collision-limit rate theory on ωB97M-V//ωB97X-D3(BJ) predicts that the ligand-exchange pathway from HfCl4 + AlI3 to HfCl3I + AlClI2 in the gas phase (remark: not checked against measurements; no saddle was found, and the real rate may be far lower) has an upper bound on log10 k_HPL at 100 °C (k in cm³/molecule/s) of -10.0, an upper bound on log10 k_HPL at 200 °C (k in cm³/molecule/s) of -9.9, an upper bound on log10 k_HPL at 300 °C (k in cm³/molecule/s) of -9.8 and an upper bound on log10 k_HPL at 400 °C (k in cm³/molecule/s) of -9.8.
collision-limit rate theory on r2SCAN-D4//ωB97X-D3(BJ) gives the gas-phase ligand exchange Al(CH3CH(CH3)O)(CH3)2 + Zn(C2H5)2 → Al(CH3CH(CH3)O)(C2H5)(CH3) + Zn(C2H5)(CH3) (remark: not checked against measurements; no saddle was found, and the real rate may be far lower) an upper bound on log10 k_HPL at 100 °C (k in cm³/molecule/s) of -9.8, an upper bound on log10 k_HPL at 200 °C (k in cm³/molecule/s) of -9.8, an upper bound on log10 k_HPL at 300 °C (k in cm³/molecule/s) of -9.8 and an upper bound on log10 k_HPL at 400 °C (k in cm³/molecule/s) of -9.7.
collision theory for hard spheres 5 Å across gives the gas-phase abstraction Cu(iPr-amd) + OH → Cu(CH3CH(CH3)NC(CH3)NC(CH3)CH3) + H2O (iPr-amd: N,N'-diisopropylacetamidinate) (remark: not checked against measurements; no saddle was found, and the real rate may be far lower; the pair may be trapped as a complex) an upper bound on log10 k_HPL at 100 °C (k in cm³/molecule/s) of -9.3, an upper bound on log10 k_HPL at 200 °C (k in cm³/molecule/s) of -9.2, an upper bound on log10 k_HPL at 300 °C (k in cm³/molecule/s) of -9.2 and an upper bound on log10 k_HPL at 400 °C (k in cm³/molecule/s) of -9.1.
collision theory for hard spheres 5 Å across predicts that the ligand-exchange pathway from IrCl3 + AlH3 to IrHCl2 + AlH2Cl in the gas phase (remark: not checked against measurements; no saddle was found, and the real rate may be far lower; the pair may be trapped as a complex) has an upper bound on log10 k_HPL at 100 °C (k in cm³/molecule/s) of -9.4, an upper bound on log10 k_HPL at 200 °C (k in cm³/molecule/s) of -9.3, an upper bound on log10 k_HPL at 300 °C (k in cm³/molecule/s) of -9.3 and an upper bound on log10 k_HPL at 400 °C (k in cm³/molecule/s) of -9.2.
collision-limit rate theory on ωB97M-V//ωB97X-D3(BJ) predicts that the gas-phase ligand exchange Cu(P(CH3)3)Cp + AlH3 → CuH(P(CH3)3) + AlH2Cp (remark: not checked against measurements; no saddle was found, and the real rate may be far lower; one step's saddle wasn't found in DFT) has an upper bound on log10 k_HPL at 100 °C (k in cm³/molecule/s) of -13.3, an upper bound on log10 k_HPL at 200 °C (k in cm³/molecule/s) of -12.2, an upper bound on log10 k_HPL at 300 °C (k in cm³/molecule/s) of -11.5 and an upper bound on log10 k_HPL at 400 °C (k in cm³/molecule/s) of -11.0.
collision theory for hard spheres 5 Å across gives the gas-phase abstraction reaction of RuCl4 with SiCl3 to give RuCl3 and SiCl4 (remark: not checked against measurements; no saddle was found, and the real rate may be far lower; needs a change of spin, so may be far slower) a log10 of an upper bound on the rate constant in cm³ molecule⁻¹ s⁻¹ (100 °C, doublet path, high-pressure limit) of -9.6, a log10 of an upper bound on the rate constant in cm³ molecule⁻¹ s⁻¹ (200 °C, doublet path, high-pressure limit) of -9.6, a log10 of an upper bound on the rate constant in cm³ molecule⁻¹ s⁻¹ (300 °C, doublet path, high-pressure limit) of -9.5 and a log10 of an upper bound on the rate constant in cm³ molecule⁻¹ s⁻¹ (400 °C, doublet path, high-pressure limit) of -9.5.
collision-limit rate theory on ωB97M-V//ωB97X-D3(BJ) predicts that the gas-phase oxidative addition of SiH2Cl2 to RhCl(CO)2 to form RhH(SiHCl2)Cl(CO)2 (remark: this method missed its lab check on rates; no saddle was found, and the real rate may be far lower; may be far slower at low pressure) has an upper bound on log10 k_HPL at 100 °C (k in cm³/molecule/s) of -9.6, an upper bound on log10 k_HPL at 200 °C (k in cm³/molecule/s) of -9.5, an upper bound on log10 k_HPL at 300 °C (k in cm³/molecule/s) of -9.5 and an upper bound on log10 k_HPL at 400 °C (k in cm³/molecule/s) of -9.4.
collision-limit rate theory on PBE0-D3(BJ)//ωB97X-D3(BJ) gives the ligand-exchange pathway from ZrCl4 + BH3 to ZrHCl3 + BH2Cl in the gas phase (remark: not checked against measurements; no saddle was found, and the real rate may be far lower) an upper bound on log10 k_HPL at 100 °C (k in cm³/molecule/s) of -21.7, an upper bound on log10 k_HPL at 200 °C (k in cm³/molecule/s) of -18.7, an upper bound on log10 k_HPL at 300 °C (k in cm³/molecule/s) of -16.8 and an upper bound on log10 k_HPL at 400 °C (k in cm³/molecule/s) of -15.4.